Computed values

Compound & Symmetry & System & Functional & Remark & DOS near E$_F$ (about ±0.4 eV) [states/eV per atom] \\
\hline
BaGaSnSb3 & P21/m & - & optB86b-vdW & - & 0.241 \\
tetragonal Ir$_2$ZnGa & P4/mmm & neutral Zn-on-Ga antisite (Zn$_\text{Ga}$), 32-atom cell & rev-vdW-DF2 & - & 0.353 \\
orthorhombic YbCuPbSe$_3$ & Cmcm & - & r2SCAN+SOC & - & 1.789 \\
monoclinic TiSn$_2$PtS$_8$ & P2/m & - & OFR2 & - & 0.198 \\
triclinic LaRhZn$_{11}$ & P$\bar{1}$ & neutral Zn vacancy (V$_\text{Zn}$) (next to 2 La, 1 Rh and 9 Zn), 26-atom cell & HSE06 & - & 0.331 \\
monoclinic ordered Ta$_{0.75}$Nb$_{1.25}$CN & Cm & - & vdW-DF2 & - & 0.403 \\
SrRh4P3 & P4/mmm & Se substituting for P (4-fold site), 1 in 12 & r²SCAN & - & 0.366 \\
tetragonal La$_2$Pt$_4$InSi$_3$ & P$\bar{4}$m2 & - & BEEF-vdW & - & 0.543 \\
tetragonal AuAgIn$_4$ & P4/mmm & neutral Au vacancy (V$_\text{Au}$), 24-atom cell & r2SCAN+SOC & - & 0.364 \\
cubic Al & P4$_1$32 & Ge substitutional (Ge$_\text{Al}$) (site 1 of 2), 1 in 40 & LDA & doubtful & 0.388 \\
tetragonal ScTi$_3$P$_2$ & I4mm & - & PBEsol & - & 0.739 \\
orthorhombic HfZr$_2$Pt$_3$Al$_3$ & Amm2 & - & rMGGAC & doubtful: the cells may differ in a second way, such as a distortion that only some of them made, so their differences needn't come from the stated change & 0.567 \\